First-principles data

1. CaGe4Mn3O12 in Im-3, cubic: r²SCAN largest atomic magnetic moment 4.16 Bohr magnetons, saturation magnetisation μ_0M_s 0.00 T, energy of the lowest non-ferromagnetic order relative to the ferromagnetic state -6 meV per magnetic atom
2. Mg7Fe4O8(OH)10 in P3m1: r²SCAN+rVV10 average volume per atom 8.8 Å^3/atom
3. FeLaNi8Zn4 in I4/mcm, tetragonal: r²SCAN largest atomic magnetic moment 2.85 Bohr magnetons, saturation magnetisation μ_0M_s 0.31 T, absolute value of the spin polarization at EF 41 %, energy of the lowest non-ferromagnetic order relative to the ferromagnetic state 8.6 meV per magnetic atom
4. Ba3MnFe2O9 in P63mc: HSE06 density 6.32 g/cm^3
5. As2Ca2Y in P-3m1, trigonal: r²SCAN ΔEf -1.32 eV per atom
6. thortveitite-type As2Mg2O7: r²SCAN+rVV10 total magnetic moment per atom 0.00 Bohr magnetons per atom
7. AsBa3N in Pnma, orthorhombic: r²SCAN+rVV10 density 5.38 g/cm^3, decomposition energy ΔEd (compound minus competing phases) 26 meV/atom, E_coh 3.95 eV per atom
8. SiC2F5 in P-1: r²SCAN+rVV10 density 2.21 g/cm^3, decomposition energy ΔEd (compound minus competing phases) 57 meV/atom, E_coh 5.47 eV per atom